LAK predicts that W6NiGa in Pm-3 (+2.4% biaxial strain in the (110) plane) has a density of states within about 0.2 eV of the Fermi level of 0.549 states/eV per atom.

PET-OMat-S (machine-learned potential) predicts that PtPd₃Ge₂Si₂ in P4mm has a shear modulus (Hill average) of 38.67 GPa, a Young's modulus (Hill average) of 106.0 GPa, an elastic constant C11 of 150.0 GPa, an elastic constant C12 of 133.2 GPa, an elastic constant C13 of 112.3 GPa and an elastic constant C33 of 221.2 GPa.

HSE06 hybrid DFT gives YAg2Pb2 in I4/mmm a volume of 25.3 Å³/atom.

BLYP predicts that Ta₈Pt in I4/mmm has a density of states within about 0.2 eV of the Fermi level of 0.773 states/eV per atom.